Simulation summary

Formula	Space group	Method	Result
Rh2GeSb	P21/m	r2SCAN	per-atom electron population of the occupied Sb(5s) states 1.6; centroid of the occupied Sb 5s PDOS (E_F = 0) -10.25 eV; per-atom electron population of the occupied Sb(5p) states 3.1; centroid of the occupied Sb 5p PDOS (E_F = 0) -4.25 eV
CaLa2PtO6	P21/c	r2SCAN	avg. Bader charge (Ca) 1.54 e; avg. Bader charge (La) 2.15 e; avg. Bader charge (Pt) 1.57 e; avg. Bader charge (O) -1.23 e
monoclinic AlTe2Tl	C2/m, no. 12	r²SCAN+rVV10	hole effective mass m_h* at 4° to the [101] axis 0.55 m₀; b-axis hole effective mass 0.57 m₀; hole effective mass m_h* at 9° to the [10−1] axis 2.3 m₀
monoclinic Br5CaGeNa	C2/c, no. 15	r²SCAN+rVV10 shifted to the HSE06 gap	RI (long-wavelength limit) 1.93; optical dielectric constant 3.72; n at 589 nm 2.00; long-wavelength refractive-index anisotropy 0.095; Δn at 589 nm 0.120; ν_d 17
triclinic Cl8CsH2Pu	P-1, no. 2	r²SCAN+rVV10 shifted to the HSE06 gap	RI at 589 nm (vibration direction 38° from a) 1.92; n(589 nm) at 40° from the b axis 1.95; principal refractive index at 589 nm (axis inclined 39° to c) 1.99
orthorhombic Ag2S3Si	Cmc2_1, no. 36	HSE06	calculated min. direct gap 2.81 eV; calculated E_g^SOC 2.34 eV
tetragonal BrCl6Cs2Ni	I4/mmm, no. 139	r²SCAN+U+rVV10	per-atom electron population of the occupied Cs(5p) states 6.0; DOS-weighted average of E − E_VBM over occupied Cs 5p states -6.48 eV; per-atom electron population of the occupied Ni(3d) states 8.2; DOS-weighted average of E − E_VBM over occupied Ni 3d states -3.70 eV; per-atom electron population of the occupied Br(4p) states 4.8; DOS-weighted average of E − E_VBM over occupied Br 4p states -2.39 eV
tetragonal AgLa2NRu	P4/mmm, no. 123	r2SCAN	R at λ = 450 nm 46 %; R at λ = 550 nm 57 %; R at λ = 633 nm 60 %; R at λ = 650 nm 59 %